Calculated properties

Crystal, System, Functional, Remark, "ETS − E(site⁰) − E(HF, gas) [eV]"
regular Al-O bond near the interface of an amorphous Al2O3 film on monolayer WSe2, "1.8 Å into the amorphous Al2O3 from interface 1, total charge 0, reaction: among the atoms of Al-O + HF, a step that breaks Al-O and O-H and forms Al-F and O-H", r2SCAN+rVV10, "one path at one site in one model; a more direct path may be much lower; may include a change elsewhere in the stack; the top is that of the reactants' approach, before the bond breaks; not checked against measurements", -0.82
a regular Hf-O bond near the interface of HfO2 on Ge(001), "1.8 Å into the amorphous HfO2 from interface 1, the upper (001) face of Ge against HfO2, total charge 0, reaction: among the atoms of Hf-O + HF, a step that breaks O-Hf, O-Hf, O-Hf, O-Hf, Hf-O and O-H and forms O-Hf and O-H", r2SCAN+rVV10, one path at one site in one model; a more direct path may be much lower; not checked against measurements, 0.04